Calculated properties

In the lab, Sr (α (A1), Fm-3m) shows a Poisson's ratio of 0.28 (298 K). When Sr (space group Im-3m) is calculated with r2SCAN, the elastic stiffness coefficient c44 is 9.75 GPa and the Poisson's ratio ν_H in the Hill approximation is 0.348. When N4NbTaTi2 (space group R3m) is calculated with PET-OMAD-S (machine-learned potential), the elastic stiffness coefficient c44 is 197.2 GPa, the Poisson's ratio ν_H in the Hill approximation is 0.284, the polycrystalline longitudinal sound velocity is 7.297 km/s, the speed of sound (shear waves, polycrystal) is 4.010 km/s and the θ_D from elastic constants is 619.7 K. When AsBiNb2S4 (space group P-3m1) is calculated with PET-OMat-S (machine-learned potential), the elastic stiffness coefficient c44 is 13.08 GPa, the Poisson's ratio ν_H in the Hill approximation is 0.353, the polycrystalline longitudinal sound velocity is 4.694 km/s, the speed of sound (shear waves, polycrystal) is 2.238 km/s and the θ_D from elastic constants is 272.2 K. We ran PET-OMat-S+D3(BJ) (machine-learned potential) on AlAs2In2P (space group I-4m2) and found that its elastic stiffness coefficient c44 is 40.73 GPa, its Poisson's ratio ν_H in the Hill approximation is 0.296, its estimated Vickers hardness (empirical correlation) is 4.530 GPa, its polycrystalline longitudinal sound velocity is 4.667 km/s, its speed of sound (shear waves, polycrystal) is 2.514 km/s and its θ_D from elastic constants is 283.9 K. When O2PbTeTi (space group P4/mmm) is calculated with MACE-MPA-0 (machine-learned potential), the elastic stiffness coefficient c44 is 5.19 GPa and the Poisson's ratio ν_H in the Hill approximation is 0.306. When Pd3Au5 (space group P4mm) is calculated with PET-OMat-S (machine-learned potential), the elastic stiffness coefficient c44 is 44.67 GPa. We ran PET-MAD-S 1.6+D3(BJ) (machine-learned potential) on Al2AsSb (space group P-4m2) and found that its elastic stiffness coefficient c44 is 44.52 GPa, its Poisson's ratio ν_H in the Hill approximation is 0.264, its estimated Vickers hardness (empirical correlation) is 5.050 GPa, its polycrystalline longitudinal sound velocity is 5.080 km/s, its speed of sound (shear waves, polycrystal) is 2.876 km/s and its θ_D from elastic constants is 322.5 K. We ran PW91 on AsBInSb (space group P3m1) (remark: doubtful) and found that its elastic stiffness coefficient c44 is 28.41 GPa, its Poisson's ratio ν_H in the Hill approximation is 0.257, its estimated Vickers hardness (empirical correlation) is 5.356 GPa, its polycrystalline longitudinal sound velocity is 4.424 km/s, its speed of sound (shear waves, polycrystal) is 2.531 km/s and its θ_D from elastic constants is 289.6 K. When AlGaIn6N8 (space group P3m1) is calculated with MACE-MPA-0 (machine-learned potential), the elastic stiffness coefficient c44 is 56.02 GPa, the Poisson's ratio ν_H in the Hill approximation is 0.296, the estimated Vickers hardness (empirical correlation) is 9.185 GPa, the polycrystalline longitudinal sound velocity is 5.759 km/s, the speed of sound (shear waves, polycrystal) is 3.100 km/s and the θ_D from elastic constants is 420.4 K. In the lab, HfN (Fm-3m) shows a C44 of 150 GPa (rock salt), a Poisson's ratio of 0.25 (cubic) and a Debye temperature of 291 K (NaCl type, 298 K, diffraction, X-ray Debye-Waller factors). We ran optB88-vdW on delta-HfN and found that its elastic stiffness coefficient c44 is 113.0 GPa, its Poisson's ratio ν_H in the Hill approximation is 0.263, its polycrystalline longitudinal sound velocity is 5.903 km/s, its speed of sound (shear waves, polycrystal) is 3.349 km/s and its θ_D from elastic constants is 490.9 K. When Bi2InGaO6 (space group P-6m2) is calculated with MACE-MPA-0 (machine-learned potential), the elastic stiffness coefficient c44 is 69.71 GPa, the Poisson's ratio ν_H in the Hill approximation is 0.350, the polycrystalline longitudinal sound velocity is 4.964 km/s, the speed of sound (shear waves, polycrystal) is 2.384 km/s and the θ_D from elastic constants is 325.5 K. As measured, Au (Fm-3m) has a C44 of 42 GPa (cubic, single crystal, 296.5 K), a Poisson's ratio of 0.44 (fcc), a longitudinal speed of sound of 3.24 km/s (approximate), a transverse speed of sound of 1190 m/s (fcc) and a Debye temperature of 164 K (calorimetric, from T-cubed law below 20 K). When Au (space group Fm-3m) is calculated with RPBE, the elastic stiffness coefficient c44 is 22.78 GPa, the Poisson's ratio ν_H in the Hill approximation is 0.436, the polycrystalline longitudinal sound velocity is 2.845 km/s, the speed of sound (shear waves, polycrystal) is 0.959 km/s and the θ_D from elastic constants is 122.9 K. When ZrTi3CrN5 (space group I4mm) is calculated with MACE-MPA-0 (machine-learned potential), the elastic stiffness coefficient c44 is 93.34 GPa. We ran PET-OMat-S (machine-learned potential) on S2TeZn3 (space group P3m1) and found that its elastic stiffness coefficient c44 is 22.26 GPa, its Poisson's ratio ν_H in the Hill approximation is 0.292, its polycrystalline longitudinal sound velocity is 4.443 km/s, its speed of sound (shear waves, polycrystal) is 2.409 km/s and its θ_D from elastic constants is 280.7 K. When AlCr2Se6V (space group R3) is calculated with MACE-MPA-0 (machine-learned potential), the elastic stiffness coefficient c44 is 34.96 GPa, the Poisson's ratio ν_H in the Hill approximation is 0.218, the polycrystalline longitudinal sound velocity is 4.370 km/s, the speed of sound (shear waves, polycrystal) is 2.625 km/s and the θ_D from elastic constants is 315.3 K. We ran PET-OMat-S (machine-learned potential) on HfN3TiV (space group I4mm) and found that its elastic stiffness coefficient c44 is 92.99 GPa, its Poisson's ratio ν_H in the Hill approximation is 0.269, its polycrystalline longitudinal sound velocity is 7.053 km/s, its speed of sound (shear waves, polycrystal) is 3.966 km/s and its θ_D from elastic constants is 605.1 K. We ran SevenNet-0 (machine-learned potential) on Nb2SnO6 (space group P-3m1) and found that its elastic stiffness coefficient c44 is 65.29 GPa, its Poisson's ratio ν_H in the Hill approximation is 0.313, its polycrystalline longitudinal sound velocity is 6.033 km/s, its speed of sound (shear waves, polycrystal) is 3.149 km/s and its θ_D from elastic constants is 459.2 K. We ran PET-MAD-S 1.6+D3(BJ) (machine-learned potential) on Cd4Hg2S5Te (space group P3m1) and found that its elastic stiffness coefficient c44 is 11.41 GPa, its Poisson's ratio ν_H in the Hill approximation is 0.389, its polycrystalline longitudinal sound velocity is 3.541 km/s, its speed of sound (shear waves, polycrystal) is 1.507 km/s and its θ_D from elastic constants is 169.9 K. We ran PBEsol on H3Mg3P (space group Pm-3m) and found that its elastic stiffness coefficient c44 is 33.61 GPa. When Co3PtSi4 (space group R3) is calculated with MACE-MPA-0 (machine-learned potential), the elastic stiffness coefficient c44 is 74.37 GPa. When In2LaO6Sb (space group P-3m1) is calculated with MACE-MPA-0+D3(BJ) (machine-learned potential), the elastic stiffness coefficient c44 is 56.29 GPa, the Poisson's ratio ν_H in the Hill approximation is 0.330, the polycrystalline longitudinal sound velocity is 5.385 km/s, the speed of sound (shear waves, polycrystal) is 2.716 km/s and the θ_D from elastic constants is 365.8 K. We ran PET-OMat-S (machine-learned potential) on Al5PtRh4 (space group P4/m) and found that its elastic stiffness coefficient c44 is 101.7 GPa, its Poisson's ratio ν_H in the Hill approximation is 0.317, its polycrystalline longitudinal sound velocity is 5.707 km/s, its speed of sound (shear waves, polycrystal) is 2.954 km/s and its θ_D from elastic constants is 410.8 K. When Ge3Ru4Si (space group R3) is calculated with PET-MAD-S 1.6+D3(BJ) (machine-learned potential), the elastic stiffness coefficient c44 is 59.55 GPa. When La2AlRuO6 (space group P4/mmm) is calculated with PET-OMat-S (machine-learned potential), the elastic stiffness coefficient c44 is 30.35 GPa, the Poisson's ratio ν_H in the Hill approximation is 0.355, the polycrystalline longitudinal sound velocity is 6.133 km/s, the speed of sound (shear waves, polycrystal) is 2.907 km/s and the θ_D from elastic constants is 427.3 K.